Calculated properties

rev-vdW-DF2 gives the MoTaW2(110) surface (space group F-43m, No. 216) (11.2 Å thick layer) a work function of 4.86 eV.

r²SCAN predicts that the Nb2PdZr2(101) surface (space group I4/mmm, No. 139) (13.1 Å thick layer) has a work function of 3.20 eV.

HSE06 gives the Ba2MgSn6(11-20) surface (space group P-3m1, No. 164) (13.9 Å thick layer) a work function of 3.87 eV.

GGA-PBEsol predicts that the LuRe2(10-10) surface (space group P6_3/mmc, No. 194) (9.2 Å thick layer) has a work function of 3.47 eV.

GGA-PBEsol predicts that the AsCrPd(001) surface (space group Pnma, No. 62) (11.3 Å thick layer) has a work function of 4.46 eV.

HSE06 gives the CuV9(010) surface (space group Cmmm, No. 65) (5.9 Å thick layer) a work function of 4.72 eV.

SCAN predicts that the GeHf2(101) surface (space group I4/mcm, No. 140) (10.2 Å thick layer) has a work function of 3.58 eV.

r2SCAN+rVV10 predicts that the IrNiY2(010) surface (space group Amm2, No. 38) (5.8 Å thick layer) has a work function of 3.78 eV.

GGA-PBEsol predicts that a (010) film of Nb3Pd (about 9 Å thick ({110} on the underlying cubic axes), with Zr for the outermost Nb) has a work function of 4.14 eV.

GGA-PBEsol predicts that a (010) slab of AgCaGe2 (roughly 8 angstroms thick, using the ordered phase's crystallographic axes, outermost silver atoms replaced by gold) has a work function of 4.07 eV.

HSE06 predicts that a (100) slab of CoIr2Ru (thickness ≈ 8 Å, indexed as {110} in the underlying tetragonal cell) (remark: doubtful) has a work function of 5.11 eV.

TM predicts that a (100) slab of CN2Sc6 (roughly 14 angstroms thick, using the ordered phase's crystallographic axes, outermost scandium atoms replaced by gallium) has a work function of 4.27 eV.

r²SCAN predicts that the CuPd2Zr(100) surface (space group I4/mmm, No. 139) (3.9 Å thick layer) has a work function of 4.20 eV.

BLYP gives the Al2Pd2Zn3(100) surface (space group C2/m, No. 12) (8.7 Å thick layer) a work function of 4.20 eV.

HSE06 gives a (10-10) slab of GaLaNi2 (roughly 11 angstroms thick, using the ordered phase's crystallographic axes, outermost lanthanum atoms replaced by lutetium) a work function of 3.82 eV.

LDA predicts that the Al2CuNi(110) surface (space group Fm-3m, No. 225) (4.1 Å thick layer) has a work function of 4.89 eV.

r²SCAN predicts that the (110) surface of RhAuCu2 (space group P4/mmm) (5.8 Å film) has a work function of 4.98 eV.

HSE06 gives the B2Mn3(101) surface (space group P4/mbm, No. 127) (3.8 Å thick layer) (remark: doubtful) a work function of 4.11 eV.

LDA gives a sheet of Mo2VSe5Te (space group Cm) (2 layers) (remark: doubtful) a work function of 5.47 eV.

r²SCAN gives the (001) surface of MgZrRh (space group Pnma) (8.2 Å film) a work function of 3.43 eV.

r²SCAN predicts that the CGe3Si3Sn(010) surface (space group Amm2, No. 38) (20.6 Å thick layer) has a work function of 4.69 eV.

r²SCAN predicts that the (10-10) surface of Sr2Ag6Sn (space group P-3m1) (10.3 Å film) has a work function of 2.81 eV.

GGA-PBEsol predicts that a (10-10) slab of CuIn (thickness ≈ 11 Å) has a work function of 4.41 eV.

r²SCAN gives the CoMoTaTi(110) surface (space group F-43m, No. 216) (6.5 Å thick layer) a work function of 4.57 eV.